Computed values

1. Y2ScH6 [#139]: r2SCAN shear elastic modulus 62 GPa, tensile modulus 150 GPa
2. AlNbIrTe5 [P21/m]: r2SCAN+rVV10 density ρ 7.12 g/cm³, energy above the lowest-energy combination of other phases 42 meV per atom, E_coh per atom 4.30 eV/atom, D(E_F) 0.20 per eV per atom
3. AgBi2GaO5 [#54]: r2SCAN+rVV10 density ρ 8.35 g/cm³, energy above the lowest-energy combination of other phases 152 meV per atom, E_coh per atom 4.09 eV/atom
4. RuOs2O6 [P42/mnm], double counting: following, bands: pbesol, kelvin: 600: PBEsol+DMFT at 600 K magnetic-ion PDOS normalized to the total DOS at the poorer DMFT gap edge (0 when the gap is absent or determined by a wide band) 0.00 %, DMFT quasiparticle weight Z 0.95
5. Fe2TiO5 [Cmc21]: r2SCAN+U magnetization allowing for noncollinear spins 0.00 T, net magnetisation per magnetic atom with non-collinear spins allowed 0.00 Bohr magnetons
6. NiGeWO6 [#30]: r2SCAN+U net spin moment 0.00 μB/atom
7. GaAlSbSe [#164], orbitals: Al Ga Sb Se: r2SCAN+rVV10 Al-s character of the states at the Fermi energy in an isolated layer 3 %, Al p-orbital character of the states at E_F in the freestanding monolayer 5 %, Ga-s character of the states at the Fermi energy in an isolated layer 0.00 %, Ga p-orbital character of the states at E_F in the freestanding monolayer 16 %, Sb-s character of the states at the Fermi energy in an isolated layer 0.00 %, Sb p-orbital character of the states at E_F in the freestanding monolayer 72 %
8. AlW3Mo2O12 [#65]: r2SCAN+U largest local moment 1.64 Bohr magnetons, magnetization 0.00 T, min(E_non-FM) − E_FM -7 meV per magnetic atom
9. VCrGe2 [#4], NM calculation: r2SCAN E_f -0.02 eV/atom
10. Cu4Ti3O8 [#166]: r2SCAN B_0 145 GPa
11. Fe2WO6 [P-31m]: r2SCAN E_f -1.89 eV/atom
12. Y2RuO6 [#5]: r2SCAN density ρ 5.36 g/cm³, energy above the lowest-energy combination of other phases 63 meV per atom, E_coh per atom 6.08 eV/atom, D(E_F) 0.13 per eV per atom